Calculated properties

Within r2SCAN+rVV10, the reaction CF3C2H4SH → C3H4F3S* + H* (by S-H scission, with the H going to the surface's N) on clean (100) surface of TiN (1.16 nm² cell) is found to have a partial charge of the reacting Ti atom at the transition state from Bader analysis of 1.85 e, a partial charge of the reacting N atom at the transition state from Bader analysis of -1.75 e, a partial charge of the reacting S atom at the transition state from Bader analysis of -0.36 e and a partial charge of the reacting H atom at the transition state from Bader analysis of 0.26 e.
The etch step *TiCl2 + *O + HF(g) + HF(g) → *TiCl2-F + *O-H + HF(g) (HF splitting its H-F bond over TiCl2 and O, with a second HF as the proton's relay) on surface-chlorinated rutile-type TiO2(110) with Cl areal densities of 2.6 nm⁻² (terminal) and 2.6 nm⁻² (bridging) (at a site where one Ti atom starts bonded to O at 1.83, O at 1.84, O at 1.96, O at 2.01, Cl at 2.47, Cl at 2.50 Å, 1.15 nm² cell) was studied in r2SCAN+rVV10 (remark: includes the strain of a crowded layer; sensitive to the slab's thickness; the saddle covers only a later part of the step), where its TS Bader partial charge on the reacting Ti atom equals 2.28 e and its TS Bader partial charge on the reacting O atom equals -1.27 e.
The reaction RuCpEt(CO)2 → C9H9O2Ru* + H* (by C-H scission; RuCpEt(CO)2 = dicarbonyl(cyclopentadienyl)(ethyl)ruthenium) on bare C54-TiSi2(001) (1.57 nm² cell) was studied in r2SCAN+rVV10 (remark: the slab has a lower form), where its partial charge of the reacting Ti atom at the transition state from Bader analysis equals 1.41 e, its partial charge of the reacting C atom at the transition state from Bader analysis equals -0.44 e and its partial charge of the reacting H atom at the transition state from Bader analysis equals -0.50 e.